We ran HSE06 hybrid DFT on Al on Zr's site next to W on Hf's site in HfZrO4 (Pc) (polar orthorhombic phase, Hf and Zr in alternate (001) planes, charge -3, spin 1, about C1 symmetry, nucleus: W with 6 O at 2.09 to 2.26 Å and 1 Zr at 2.77 Å, part of the defect and with the most spin) (remark: transition-metal guests' couplings missed their lab check; the orbital term is left out, and may be large; the isotropic part lacks core polarization; in a test radical the isotropic part was over 25% off the all-electron value) and found that its axial ¹⁸³W hyperfine coupling b (A∥ = a + 2b) is 6.44 MHz.